Computed values

Compound; Symmetry; Case; Method; Remark; Result
Mg2ZnS2Se; Cmc21; Bi substituting for Zn, 1 in 8; r2SCAN; -; substitution energy 3.12 eV
TiMo2; I4/mmm; Hf-on-Ti substitution (Hf_Ti), 1 of 9 replaced; r2SCAN; -; "lattice constant a 3.145 Å; lattice constant c 9.625 Å; mean distance from the doped site to its 8 nearest neighbours 2.813 Å; change in volume per atom 1.163 %"
Ti4TaRu; C2/m; Zr-on-Ti substitution (Zr_Ti) (next to 1 Ru), 1 of 24 replaced; rev-vdW-DF2; doubtful: it includes the strain energy of another functional's geometry; substitution energy 0.42 eV
chalcopyrite silver indium sulfide; I-42d; Ir-on-In substitution (Ir_In), 1 of 8 replaced; r2SCAN; doubtful: the moment doesn't fit the electron count, so bands are partly filled on this k-mesh; "net spin moment of the cell 0.820 μB; largest spin moment on one atom 0.375 μB"